Formula, Symmetry, Functional, Result
BiSb11, Cm, r2SCAN+rVV10, partial DOS of Bi 6s states at E_F per eV and Bi atom 0.005; partial DOS of Bi 6p states at E_F per eV and Bi atom 0.033; partial DOS of Sb 5s states at E_F per eV and Sb atom 0.006; partial DOS of Sb 5p states at E_F per eV and Sb atom 0.029
TiNiAl, P-62m, DFT-r2SCAN, partial DOS of Ti 3d states at E_F per eV and Ti atom 0.92; partial DOS of Ni 3d states at E_F per eV and Ni atom 0.42; partial DOS of Al 3p states at E_F per eV and Al atom 0.12
orthorhombic TlBa2Ca3Cu4O11, Pmm2, DFT-r2SCAN, partial DOS of Tl 6s states at E_F per eV and Tl atom 0.004; partial DOS of Tl 6p states at E_F per eV and Tl atom 0.006; partial DOS of Ba 5d states at E_F per eV and Ba atom 0.006; partial DOS of Ca 3d states at E_F per eV and Ca atom 0.004; partial DOS of Cu 3d states at E_F per eV and Cu atom 0.29; partial DOS of O 2p states at E_F per eV and O atom 0.15
monoclinic KTe6, C2/c, r2SCAN+rVV10, partial DOS of Te 5s states at E_F per eV and Te atom 0.008; partial DOS of Te 5p states at E_F per eV and Te atom 0.14